| Compound | Space group | System | Theory | Remark | Result |
|---|---|---|---|---|---|
| (11-20)-oriented rhombohedral Zr2Nb2CN3 surface | R3m, #160 | slab thickness = 6.4 Å | GGA-PBEsol | - | density of states within about 0.2 eV of the Fermi level 0.496 states/eV per atom |
| (001)-oriented orthorhombic SrPd5Bi2 surface | Immm, #71 | slab thickness = 17.2 Å | HSE | doubtful: it includes the strain energy of another functional's geometry | surface energy 0.9 J/m² |
| (110)-oriented tetragonal SrAg2Al2 surface | P4/nmm, #129 | slab thickness = 4.4 Å | PET-OMat-S (machine-learned potential) | - | surface energy 0.7 J/m² |
| monoclinic VMo6 | C2/m, #12 | - | BEEF-vdW | - | volume 16 Å³ per atom |
| (001)-oriented triclinic ScPd4Au5 surface | P-1, #2 | slab thickness = 18.2 Å | WC | doubtful: it includes the strain energy of another functional's geometry | surface energy 1.6 J/m² |
| B2 PdIn | - | - | GGA-PBEsol | - | density of states within about 0.4 eV of the Fermi level 0.350 states/eV per atom |
| SeS7 | P1 | - | rev-vdW-DF2 | - | formation energy -0.1 eV per atom |
| CdSnAsSb | R3m | In substituting for Cd, 1 in 7 | r2SCAN+SOC | - | density of states within about 0.4 eV of the Fermi level 0.144 states/eV per atom |
| La2Rh2Pd | Immm | - | r2SCAN+SOC | - | density of states within about 0.2 eV of the Fermi level 0.409 states/eV per atom |
| rhombohedral Hf3Nb3SnSi | R-3, #148 | - | BEEF-vdW | doubtful: it includes the strain energy of another functional's geometry | energy of mixing from Hf3Nb3Si2 and Hf3Nb3Sn2 in the R-3 structure 19.48 meV/atom |
| tetragonal W2B | I4/mcm, #140 | P_B defect, 1 out of 8 | r²SCAN | - | lattice constant a 5.605 Å; lattice constant c 4.769 Å; mean distance from the doped site to its 10 nearest neighbours 2.453 Å; change in volume per atom 1.809 % |
| hexagonal CrSi2 | - | Cd_Si defect, 1 out of 18 | r²SCAN | - | net spin moment of the cell 2 μB; largest spin moment on one atom 0.874 μB |
| Mg2Y3Au2AgIn | Cm | Pt substituting for Au, 1 in 6 | r²SCAN | - | substitution energy -0.8 eV |
| tetragonal In7As5Sb2 | I-4m2, #119 | As_Sb⁰ defect, periodic cell with 28 atoms | LDA | - | calculated gap between filled and empty levels 0.000 eV |
| Co21Ga2B6 | Fm-3m | - | HISS | doubtful: the cells may be in different spin or electronic states, so their differences needn't come from the stated change | density of states within about 0.4 eV of the Fermi level 0.295 states/eV per atom; spin polarisation near the Fermi level -19.82 %; largest spin moment on one atom 2.345 μB |
| tetragonal AgInGeO4 | I-4, #82 | - | r²SCAN | - | formation energy -1.4 eV per atom |
| (311)-oriented cubic Cu3Ge surface | Pm-3m, #221 | slab thickness = 4.4 Å | GGA-PBEsol | - | density of states within about 0.2 eV of the Fermi level 0.255 states/eV per atom |
| hexagonal Mg2LaZn3 | P6/mmm, #191 | - | vdW-DF-C09 | - | density of states within about 0.4 eV of the Fermi level 0.451 states/eV per atom |
| hexagonal Hf4CrN3 | P63/mmc, #194 | - | AM05 | - | density of states within about 0.4 eV of the Fermi level 0.494 states/eV per atom; spin polarisation near the Fermi level 5.76 %; largest spin moment on one atom 2.371 μB |
| tetragonal MnAu5Cu | P4/mmm, #123 | C_i⁰ defect, periodic cell with 28 atoms | MS-PBEl | - | density of states within about 0.4 eV of the Fermi level 0.329 states/eV per atom; spin polarisation near the Fermi level -3.62 %; net spin moment of the cell 17.38 μB; largest spin moment on one atom 4.274 μB |
| D022 NbPd3 | - | In_Nb defect, 1 out of 9 | rev-vdW-DF2 | - | density of states within about 0.4 eV of the Fermi level 0.511 states/eV per atom |
| monoclinic ScBiSb2Te6 | Cm, #8 | V_Sb⁰ defect (site 2 of 2), periodic cell with 30 atoms | HSE06+D3(BJ) | - | calculated widest gap near the Fermi level 1.033 eV; calculated gap between filled and empty levels 0.000 eV |
| MoFe4 | I4/m | - | EAM (force field) | - | bulk modulus 184 GPa |
| InSbS | Cm | sheet, 1 layer | LDA | - | cleavage energy 0.6 J/m² |